Computed values

formula, case, functional, remark, result
Ru at the Σ13 (510)[001] symmetric tilt grain boundary in fcc Cu, one solute atom per 0.98 nm², RPBE, only its sign in r2SCAN was checked against measurements, "change in Griffith work of interfacial separation per solute atom (Rice-Wang, negative if embrittling), solute kept at the site where cleavage finds it 0.74 eV"
Ta at the Σ9 (114)[1-10] symmetric tilt grain boundary in bcc Mo, one solute atom per 0.84 nm², RPBE, only its sign in r2SCAN was checked against measurements, "free-surface minus interface segregation energy per solute atom (Rice-Wang, negative = embrittling), with the most stable site on either fracture surface 0.44 eV"
Mn at the (11-22)[1-100] symmetric tilt grain boundary in hcp Ru, one solute atom per 0.95 nm², DFT-PBEsol, only its sign in r2SCAN was checked against measurements, "free-surface minus interface segregation energy per solute atom (Rice-Wang, negative = embrittling), with the most stable site on either fracture surface -0.36 eV"